DFT results

At the DFT-PBE level, HfGeTe4 (No. 36) shows a density ρ of 6.59 g/cm^3, an energy relative to competing phases of -7 meV/atom and an E_coh per atom of 3.76 eV atom⁻¹. In experiments on it, the density is 7.35 g/cm³ (orthorhombic, 113 K, X-ray density).